{"formula": "orthorhombic Ge₃Y", "sg": "Cmcm", "xc": "r²SCAN+rVV10", "plasma frequency along a [eV]": 5.82, "plasma frequency along b [eV]": 2.80, "plasma frequency along c [eV]": 6.21, "highest plasma frequency of any direction [eV]": 6.21}